Computed values

| crystal | system | method | remark | difference in gas-referenced transition-state energy between the covered and clean surfaces (covered − clean) [eV] |
|---|---|---|---|---|
| dissociation of adsorbed CH₃OH into adsorbed CH₃O and H on the Rh(211) surface precovered with 1.7 MeCp ligands per nm² | supercell area of 1.78 nm² | optB88-vdW//rev-vdW-DF2 | the same calculation in rev-vdW-DF2 missed its lab check on clean surfaces' barriers; the layer has a lower arrangement that the search missed; the clean surface's cell may differ in width | 0.05 |
| reaction CH₃CH₂OH* → CH₃CH₂O* + H* on Ru(0001) precovered with 1.3 DMBD per nm² | 1.59 nm² cell, dmbd: 2,3-dimethylbutadiene | optB88-vdW//rev-vdW-DF2 | the same calculation in rev-vdW-DF2 missed its lab check on clean surfaces' barriers; the clean surface's cell may differ in width | 0.03 |
| formation of CHOH* and O* from HCOOH* on the Ir(111) slab with EtCp preadsorbed at a surface density of 1.9 nm⁻² | supercell area of 1.61 nm² | optB88-vdW//rev-vdW-DF2 | the same calculation in rev-vdW-DF2 missed its lab check on clean surfaces' barriers; it binds differently on the clean surface; the clean surface's cell may differ in width | 0.00 |
| dissociation of adsorbed (CH₃)₃CNH₂ into adsorbed CH₃C(CH₂)(CH₃)NH₂ and H on Mo(110) with 1.7 preadsorbed ethylbenzene molecules per nm² | 1.75 nm² cell, PhEt: ethylbenzene | rev-vdW-DF2 | this method missed its lab check on clean surfaces' barriers; the layer rearranges into a higher form than its reference, and a lower one may exist; the search may have missed a lower arrangement of the layer; the clean surface's cell may differ in width | 0.44 |
| the reaction Si2H6* → SiH3SiH2* + H* on Ni/Si-terminated NiSi(111) precovered with 1.9 (EtCp) per nm² | 1.54 nm² cell | r2SCAN+rVV10//rev-vdW-DF2 | the same calculation in rev-vdW-DF2 missed its lab check on clean surfaces' barriers; it binds differently on the clean surface; the clean surface's cell may differ in width; the clean surface's value is doubtful; the top lies below the separated reactants or products | 0.16 |
| SiH₃Cl* → SiH₃* + Cl* step on Si-terminated t-MoSi₂(112) at a C₆H₆ precoverage of 1.8 nm⁻² | supercell area of 1.65 nm² | r2SCAN+rVV10//rev-vdW-DF2 | the same calculation in rev-vdW-DF2 missed its lab check on clean surfaces' barriers; the clean surface's cell may differ in width | 0.28 |
| the reaction SiH3N(CH3)2* → N(CH3)2* + SiH3* on Si-terminated TaSi2(10-12) precovered with 6.5 I per nm² | 1.53 nm² cell | RPBE//rev-vdW-DF2 | the surface itself rearranges; the layer rearranges into a higher form than its reference, and a lower one may exist; the search may have missed a lower arrangement of the layer; it binds differently on the clean surface | 4.56 |
| the reaction RhCl(CO)2* + Si* → Rh(CO)2* + SiCl* on Si-terminated MnP-type RhSi(011) (axes b < a < c) precovered with 12.6 Si per nm² | 1.58 nm² cell | r2SCAN+rVV10//rev-vdW-DF2 | the same calculation in rev-vdW-DF2 missed its lab check on clean surfaces' barriers; the search may have missed a lower arrangement of the layer | 0.38 |
| reaction TiBr4* → TiBr3* + Br* on Al-terminated γ-TiAl(110) precovered with 6.6 C2H5 per nm² | supercell area of 1.37 nm² | r2SCAN+rVV10//rev-vdW-DF2 | the same calculation in rev-vdW-DF2 missed its lab check on clean surfaces' barriers; the barrier may be too high, as the path starts above the reactants' lowest state; the surface itself rearranges; the energy of spin polarization is rev-vdW-DF2's; the layer rearranges into a higher form than its reference, and a lower one may exist; may include a further rebuilding of the surface; the slab's lower magnetic state isn't used; it binds differently on the clean surface | 3.57 |